r²SCAN+rVV10 run on 3-atom Sn nanocluster on adsorbate-free beta-Si3N4(0001), lowest flat-lying form (remark: the surface is metastable, as it has a lower form) finished: shortest Sn-Sn distance within the cluster = 3.41 Å, shortest distance to a surface N atom = 2.13 Å, net Bader charge on the cluster = 1.97 e, net Hirshfeld spin moment on the cluster = 0.0 μB, adhesion energy against the free cluster frozen in this shape (positive if bound) = 9.09 eV